Calculated properties

Nd1 Ni2 Sb2 (P4/nmm); r²SCAN; average screening-induced shift of the nickel 2p3/2 level -0.03 eV
NiSb2 (nickel diantimonide) (Pnnm); r²SCAN; average screening-induced shift of the nickel 2p3/2 level -0.06 eV